DFT results

Compound & Case & Method & Remark & Energy change on moving the solute from a substitutional site in bulk Ru to its most stable site on either fracture surface [eV] \\
\hline
Mg at the Σ13 symmetric tilt grain boundary of hcp Ru with boundary plane (31$\bar{4}$0) and tilt axis [0001] & 1 solute atom per 0.83 nm² & r²SCAN & not checked against measurements; the host has moments that may be an artifact & -2.31 \\